r²SCAN ΔSCF on r²SCAN+rVV10 geometries run on bare, unpassivated (-111) surface of the monoclinic polymorph of HfO2, surface Hf atom (bonded to 6 O, and to C of the adsorbate; 0.8 Å below the adsorbate-free surface's top heavy atom) beside intact adsorbed InMe3, 0.76 nm⁻² coverage (remark: its lab check passed, but had no case like this; its calibration, in a metal, may not carry over; less sure for a transition metal in a compound) finished: core-level Hf 4f7/2 binding energy (from the vacuum level of the adsorbate-free surface, calibrated to one measured line) = 21.62 eV